First-principles data

GaScIn2N4 (Cmmm, orthorhombic) was studied in r2SCAN, where its formation energy equals -0.47 eV/atom.
CuHf3N4 (Pm-3m) was studied in PET-MAD-S 1.6 (machine-learned potential), where its formation energy equals -1.47 eV/atom.
Within PBEsol, In2Al3P2Sb3 (R3m, rhombohedral) is found to have a formation energy of -0.15 eV/atom.
Within PET-OMat-S (machine-learned potential), MgHg3RhNi (C2/m, monoclinic) is found to have a formation energy of -0.08 eV/atom.
Ba2AgO4 (I4/mmm, tetragonal) was studied in r2SCAN, where its formation energy equals -1.78 eV/atom.
BaMgPtGe2 (I-4m2, tetragonal) was studied in SOGGA11, where its formation energy equals -0.71 eV/atom.
Within PBEsol, MgHg2Zn4O7 (R3m, rhombohedral) is found to have a formation energy of -1.24 eV/atom.
Within PBEsol, YNiSi (P-6m2, hexagonal) is found to have a formation energy of -0.83 eV/atom.
Within HSE06, CsAgPbF6 (P312) is found to have a formation energy of -2.07 eV/atom.
Within OFR2, Ta2VSi2C5 (P3m1, trigonal) is found to have a formation energy of -0.06 eV/atom.
Within PBEsol, Bi2S2Se (Immm, orthorhombic) is found to have a formation energy of -0.33 eV/atom.
Within RPA@r2SCAN, YZrAs2 (R-3m, rhombohedral) is found to have a formation energy of -1.46 eV/atom.
Cs2Na2SIBr (I4mm) was studied in PBEsol, where its formation energy equals -1.41 eV/atom.
ZnCN2 (R-3m, rhombohedral) was studied in LDA (remark: doubtful: it includes the strain energy of another functional's geometry), where its formation energy equals -0.30 eV/atom.
Within PET-MAD-S 1.6 (machine-learned potential), Cd5S4Te (R3m) is found to have a formation energy of -0.75 eV/atom.
Zr4S3SeTe4 (P3m1, trigonal) was studied in BEEF-vdW, where its formation energy equals -1.21 eV/atom.
Within HSE06, LaPt2Al (R-3m) is found to have a formation energy of -1.26 eV/atom.
RbScGeBr6 (P312, trigonal) was studied in PBEsol, where its formation energy equals -1.52 eV/atom.
Na3Li5Te4 (P-43m, cubic) was studied in r2SCAN, where its formation energy equals -1.15 eV/atom.
CaSeO4 (I41/amd, tetragonal) was studied in vdW-DF-cx (remark: doubtful: it includes the strain energy of another functional's geometry), where its formation energy equals -1.77 eV/atom. Experimentally, CaSeO4 (phase not stated) has a formation enthalpy of -1120 kJ/mol.
Cs3RbSe2 (P-4m2, tetragonal) was studied in optPBE-vdW, where its formation energy equals -1.16 eV/atom.
Al4NAs2P (R3m, rhombohedral) was studied in LDA, where its formation energy equals -0.55 eV/atom.
FrScTe2 (P63/mmc) was studied in r2SCAN+D3(BJ), where its formation energy equals -1.45 eV/atom.
Sc2Pd3Pt (R-3m) was studied in r2SCAN, where its formation energy equals -0.79 eV/atom.
V5Zn (Cmmm, orthorhombic) was studied in r2SCAN+D3(BJ)-ATM, where its formation energy equals 0.00 eV/atom.
TaMn4Pt (F-43m, cubic) was studied in r2SCAN, where its formation energy equals 0.08 eV/atom.
Ba2Mg2P2O (I4/mmm, tetragonal) was studied in PBEsol, where its formation energy equals -1.45 eV/atom.
In6Te5S (Cm, monoclinic) was studied in HSE06+D3(BJ), where its formation energy equals -0.41 eV/atom.
Within HSE06, BeSiBiSb (Cc, monoclinic) is found to have a formation energy of 0.14 eV/atom.
Within rev-vdW-DF2, MgCdZn2S4 (I-4) is found to have a formation energy of -1.01 eV/atom.
Within r2SCAN, Mn3PtN (P-4m2, tetragonal) is found to have a formation energy of -0.68 eV/atom.
In3AlN2Sb2 (Pm) was studied in HSE06, where its formation energy equals -0.13 eV/atom.